monoclinic sodium zinc sulfide Na2ZnS2 (P21/c) / MS2 (remark: doubtful: it includes the strain energy of another functional's geometry) / heat of formation: -1.1 eV atom⁻¹
tetragonal lead titanium tin oxide Pb2TiSnO6 (P4mm), uniaxial strain ε = -2% along [110] / r2SCAN+rVV10 / calculated minimum direct band gap: 2.715 eV
Zn3S2Se (P3m1) / PBE / calculated VBM–CBM gap: 1.4 eV
Co2Ni3Si10 (Immm), +0.75% shear strain between [100] and [001] / PBE / average DOS within approximately ±0.4 eV of the Fermi level: 0.185 states/eV per atom / strain energy: 0.106 meV/atom / σ_shear: 0.347 GPa
cubic cesium lithium chromium oxide CsLiCrO4 (F-43m), biaxial ε∥ = -1.5%, (111) plane / PET-MAD-S 1.6 (machine-learned potential) (remark: without LO-TO splitting) / highest-frequency Γ mode without LO–TO splitting: 933 cm-1
hexagonal lutetium aluminum oxide LuAlO3 (P63/mmc) / PBEsol / calculated VBM–CBM gap: 3.4 eV
rhombohedral manganese iridium mercury germanide Mn2Ir4HgGe (R-3m), biaxial ε∥ = +1.5%, (0001) plane / PBE / average DOS within approximately ±0.2 eV of the Fermi level: 0.613 states/eV per atom / spin polarization ratio near the Fermi energy: 86.13 % / largest atomic spin magnetic moment: 3.459 μ_B / strain energy: 7.551 meV/atom / mean biaxial stress (tension positive): 5.277 GPa
Ni2OSBr2 (Pmm2), at 4.5 GPa / rev-vdW-DF2 / first-shell Br bond distance (max.): 2.387 Å / ΔV/V: -9.381 %
monoclinic iridium indium aluminum boride Ir4InAlB4 (C2/m) / PET-MAD-S 1.6 (machine-learned potential) (remark: doubtful: it relaxed to a cell whose proportions differ from the given one's by over 8%) / B0: 187 GPa
orthorhombic lead hafnium titanium oxide Pb2HfTiO6 (Pmm2) / LDA (remark: doubtful: it includes the strain energy of another functional's geometry) / heat of formation: -2.7 eV atom⁻¹
hexagonal titanium aluminum silicide Ti3AlSi2 (P63/mmc) / optB88-vdW / average DOS within approximately ±0.4 eV of the Fermi level: 0.595 states/eV per atom
orthorhombic ordered GaAs0.5Sb0.5 (Pmn21) / r2SCAN / atomic volume: 26 Å³/atom